First-principles data

| Formula | Space group | Case | Theory | Remark | Result | measured |
|---|---|---|---|---|---|---|
| SrMg8Zn15S24 | P1 | - | r²SCANh | - | mean atomic volume 21.1 Å³/atom | - |
| orthorhombic SiAs2 | Pbam | - | r²SCAN+rVV10 | - | density ρ 4.23 g/cm3; E_compound − E_competing phases -29 meV atom⁻¹; energy of cohesion 3.75 eV/atom | density = 4.3 g/cm³ |
| CrB-type BV | - | - | r²SCAN+rVV10 | - | ΔHf -0.93 eV/atom | formation enthalpy = -138.49 kJ/mol (298 K) |
| rhombohedral Sb2Se3 | - | - | optB86b-vdW | without spin-orbit coupling | theoretical band gap Eg 0.00 eV | Sb2Se3 (orthorhombic, Pnma): band gap = 1.2 eV (0 K, approximate) |
| orthorhombic BNV2 | Cmcm, no. 63 | - | r²SCAN | - | maximum local moment m_max 0.51 μ_B; magnetization 0.00 T; absolute DOS spin polarization at EF 0.00 %; energy of the lowest non-ferromagnetic order relative to the ferromagnetic state -5 meV per magnetic atom | - |
| LaNi2SbAs | P4/nmm | - | r²SCAN | - | mean atomic volume 18.7 Å³/atom | - |
| CaBe2Ge2-type Pd2Sb2Sr(101) surface | - | - | r²SCAN+rVV10 | - | surface energy γ 0.93 J m⁻² | - |
| triclinic barium niobium molybdenum oxide Ba24NbMo7O48 | P1, no. 1 | - | r²SCAN | - | mean atomic volume 16.3 Å³/atom | - |
| Zr5CuSb3 | P63/mcm | (21-30) surface | r²SCAN+rVV10 | - | work function Φ 4.06 eV | - |
| tetragonal cesium sodium cadmium sulfide CsNaCdS2 | I-4m2, no. 119 | - | HSE | - | theoretical band gap Eg 2.72 eV | - |
| cubic ordered In0.25Al0.75As | P-43m, no. 215 | point defect Pd_Al | the study of a defect (r²SCAN, against HSE06's band edges, with one trapped carrier's self-interaction removed) | - | E_f(defect) at EF = (EV + EC)/2 for the most favorable chemical potentials 1.97 eV | - |
| La24In7SbO48 | Cm | - | HSEsol | - | magnetization M 0.00 μ_B/atom | - |